Calculated properties

- 6-layer MoS$_{2}$ with AbA CaC AbA CaC AbA BcB stacking, stacking written from the bottom layer up, anion sites capitalized: HSE06 on r2SCAN+rVV10 geometries (remark: not checked against measurements) share of the valence band maximum on layer 6 from the bottom 6 %, conduction band minimum relative to the vacuum above (at K) -4.320 eV, share of the conduction band minimum on layer 1 from the bottom 0.00 %, share of the conduction band minimum on layer 2 from the bottom 50 %, share of the conduction band minimum on layer 3 from the bottom 0.00 %, share of the conduction band minimum on layer 4 from the bottom 50 %